Simulation summary

* unsupported (011) nanosheet comprising 8 cationic layers of orthorhombic Pca21-Hf0.5Zr0.5O2, polarized along c, alternating planes of hafnium and zirconium, 3 oxygen per 37 Å² of each face exchanged for 2 fluorine apiece: r²SCAN+rVV10 (remark: not checked against measurements) relative change in interlayer spacing from the bulk value for cation layers 7 and 8 (layer 1 at the positive face of the polarisation) -4.7 %